Simulation summary

Task: estimate the r2SCAN+rVV10 result for the band of the Si-O stretch of OH bonded to Si (mixed with the motion of the slab's own bonds; bend of OH bonded to Si; the higher in wavenumber of 2 such; 6 modes per cell) at the reacting site after the step Zr-O-H* + HfCl4 → Zr-O-HfCl3* + HCl (earlier: ZrCl4 binds at O-H and loses Cl as HCl, then H2O replaces the grafted group's Cl with OH, releasing HCl (three times)) on α-cristobalite SiO2(101) surface with 4.9 single silanol groups per nm² (computational cell 1.6 nm² in area) (remark: such values missed their lab check in r2SCAN+rVV10; the product may have lower forms).
Answer: harmonic wavenumber of the band's lowest mode 953 cm-1 and harmonic wavenumber of the band's highest mode 998 cm-1